First-principles data

PBE gives L21 AlFe₂Ta a ΔEf of -0.45 eV atom⁻¹.
revPBE gives VTi₂MoO₈ (Cmm2, No. 35) (remark: doubtful: it includes the strain energy of another functional's geometry) a ΔEf of -2.54 eV atom⁻¹.
LAK gives PbSiBiSb (R3m) (remark: doubtful: it includes the strain energy of another functional's geometry) a ΔEf of 0.27 eV atom⁻¹.
PBE predicts that TiSrO₃ (Amm2, No. 38) has a ΔEf of -3.16 eV atom⁻¹. In experiments on TiSrO3 (Pm-3m), the formation enthalpy is -398.9 kcal/mol, or -3.46 eV/atom.
PET-OMAD-S (machine-learned potential) gives In₂Sc₄YN₇ (R3m, No. 160) a ΔEf of -1.39 eV atom⁻¹.
LDA gives Cu₂NiCo (Pmm2, No. 25) (remark: doubtful: it includes the strain energy of another functional's geometry) a ΔEf of 0.16 eV atom⁻¹.
PBE predicts that HfTi3MoN5 (R3m) has a ΔEf of -1.40 eV atom⁻¹.
PBEsol gives Nb₂O₅ (Pmmn, No. 59) a ΔEf of -2.76 eV atom⁻¹. When Nb2O5 (phase not stated) is measured, the formation enthalpy is -1905 kJ/mol (298 K).
PBE predicts that ZrV3O8 (P-4m2) has a ΔEf of -2.58 eV atom⁻¹.
PBEsol gives Mn₃CdTe₄ (P3̄m1, No. 164) (spin-polarized, FM) (remark: doubtful: it includes the strain energy of another functional's geometry) a ΔEf of -0.02 eV atom⁻¹.
PBEsol predicts that GaIn₂Li₄Sb (R3̄m, No. 166) has a ΔEf of -0.32 eV atom⁻¹.
SevenNet-l3i5 (machine-learned potential) gives Nb₂TaZrN₄ (P3m1, No. 156) a ΔEf of -1.25 eV atom⁻¹.
PBEsol predicts that TaAs (I41md) has a ΔEf of -0.60 eV atom⁻¹.
PBEsol gives ZnMnO₂ (P3m1, No. 156) (remark: not the ground state) a ΔEf of -1.34 eV atom⁻¹.
PET-OMat-S (machine-learned potential) predicts that In₄ThC₄ (I4/m, No. 87) has a ΔEf of 0.73 eV atom⁻¹.
LDA gives InBNP (P3m1, No. 156) a ΔEf of 0.28 eV atom⁻¹.